DFT results

Within optB88-vdW//rev-vdW-DF2, CCHC(CC)CHCHCC adsorbed on Ru(0001) (remark: the same calculation in rev-vdW-DF2 missed its lab check) is found to have a formation energy (reference species: CH4(g), H2(g)) of 10.20 eV.